DFT results

1. PdAuAg4 (C2/m), (100) surface, 17.0 Å film: DFT (PBEsol) workfunction 4.36 eV
2. rhombohedral Co1 Pt3 (R$\bar{3}$m), (11$\bar{2}$0)-oriented surface, 8.2 Å film: SOGGA workfunction 5.07 eV
3. orthorhombic O4 Sb1 Tl1 (Cmmm), (100)-oriented surface, 10.3 Å film: r2SCAN meta-GGA workfunction 7.13 eV
4. monoclinic C1 Fe2 Ge2 La1 Y1 (Cm), (010)-oriented surface, 4.0 Å film: DFT (PBEsol) workfunction 3.67 eV
5. Y2AuSi2 (P4/mbm), (100) surface, 10.2 Å film: r2SCAN meta-GGA workfunction 3.04 eV
6. monoclinic Nb3 Se8 W1 (Cm), free-standing 2D crystal, 2 layers: HISS workfunction 5.80 eV
7. tetragonal Ge2 Ru2 Y1 (I4/mmm), (100)-oriented surface, 8.4 Å film: WC workfunction 4.40 eV
8. tetragonal Au2 Ca1 Mg4 (P4$_{2}$/mnm), (001)-oriented surface, 4.4 Å film: HSE06 hybrid DFT (remark: doubtful) workfunction 3.51 eV
9. orthorhombic Bi1 Sc5 (Cmmm), (010)-oriented surface, 13.9 Å film: r2SCAN meta-GGA workfunction 3.61 eV
10. Pd2Au6Al, (100) film, about 14 Å thick (on the ordered crystal's own axes), with Cu for the outermost Au: HSE06 hybrid DFT workfunction 4.69 eV
11. monoclinic Rh1 V4 (C2/m), (001)-oriented surface, 15.7 Å film: HISS workfunction 3.93 eV
12. rhombohedral Nb1 S6 Sn2 (R$\bar{3}$), free-standing 2D crystal, 2 layers: rMGGAC (remark: doubtful: the cells may differ in a second way, such as a distortion that only some of them made, so their differences needn't come from the stated change) workfunction 5.96 eV
13. monoclinic Ni5 Pd2 Pt2 (C2/m), (100)-oriented surface, 20.8 Å film: HISS workfunction 4.50 eV
14. Bi2 Hg1 Sn1, (11$\bar{2}$0) thin film, about 9 Å thick ({110} on the underlying cubic axes), with Mg for the outermost Hg: HISS workfunction 4.31 eV
15. Co2Hf3Ge4 (C2/m), (010) surface, 6.0 Å film: HSE06 hybrid DFT (remark: doubtful) workfunction 4.33 eV
16. cubic Ge2 Ni1 (Fm$\bar{3}$m), (110)-oriented surface, 10.0 Å film: DFT (PBEsol) workfunction 4.71 eV
17. monoclinic Mn1 Mo2 V6 (C2/m), (001)-oriented surface, 12.6 Å film: DFT (PBEsol) workfunction 3.64 eV
18. orthorhombic Ir5 V1 (Cmmm), (100)-oriented surface, 3.8 Å film: r2SCAN meta-GGA workfunction 5.29 eV
19. hexagonal Mn1 Sn1 (P6/mmm), (10$\bar{1}$1)-oriented surface, 4.2 Å film: r2SCAN meta-GGA workfunction 4.04 eV
20. BaCu2Si (P63/mmc), (10-10) surface, 3.6 Å film: HSE06 hybrid DFT workfunction 2.88 eV
21. tetragonal Co1 Ru3 Sc4 (I4/mmm), (100)-oriented surface, 4.4 Å film: HSE06 hybrid DFT workfunction 3.62 eV
22. monoclinic Fe1 S2 Tl1 (C2/m), (100)-oriented surface, 15.1 Å film: r2SCAN+rVV10 (remark: not the ground state; doubtful) workfunction 4.09 eV
23. Hf6ZnSn2, (10-10) film, about 13 Å thick (on the ordered crystal's own axes), with Sb for the outermost Sn: HSEsol workfunction 3.94 eV
24. tetragonal O4 Sr2 Tc1 (I4/mmm), (001)-oriented surface, 6.4 Å film: HLE17 (remark: doubtful: the run may have ended in a false, metastable or unconverged electronic or spin state) workfunction 3.20 eV